Computed values

Cl diffusion along the Σ13 (510)[001] symmetric tilt grain boundary in fcc Cu was studied in RPBE (remark: the same calculation in r2SCAN missed its lab check), where its Q = E_f + E_m along [001] (E_f = 0 if no defect must form) equals 0.93 eV, its Q = E_f + E_m along [1-50] (E_f = 0 if no defect must form) equals 1.98 eV, its minimum activation energy over directions, referenced to bulk diffusion equals -0.31 eV and its E_a,gb(min) − E_a,bulk + ΔE_seg equals -1.78 eV.
Within r2SCAN, B diffusion along the (21-31) twin boundary in hcp Ru (remark: this method missed its lab check) is found to have a Q = E_f + E_m along [-12-1-3] (E_f = 0 if no defect must form) of 1.00 eV, an activation energy including any defect formation (in the plane, perpendicular to [-12-1-3]) of 2.28 eV, a minimum activation energy over directions, referenced to bulk diffusion of -0.76 eV and an E_a,gb(min) − E_a,bulk + ΔE_seg of -3.03 eV.
Ar migration along the Σ5 (310)[001] symmetric tilt grain boundary in fcc Rh was studied in PBEsol (remark: the same calculation in r2SCAN missed its lab check), where its Q = E_f + E_m along [001] (E_f = 0 if no defect must form) equals 2.20 eV and its Q = E_f + E_m along [1-30] (E_f = 0 if no defect must form) equals 2.43 eV.
As migration along the fcc Ir Σ11 (113)[1-10] symmetric tilt GB was studied in r2SCAN (remark: this method missed its lab check; may depend on the cell's width), where its Q = E_f + E_m along [33-2] (E_f = 0 if no defect must form) equals 3.17 eV, its minimum activation energy over directions, referenced to bulk diffusion equals -0.42 eV and its E_a,gb(min) − E_a,bulk + ΔE_seg equals -1.27 eV.